- MnNb4 (space group I4/m), biaxial ε∥ = +3%, (001) plane: HISS average volume per atom 17.1 Å³ per atom
- GeSi5C5Sn (space group P3m1), at 20 GPa: GFN1-xTB (tight binding) average volume per atom 11.8 Å³ per atom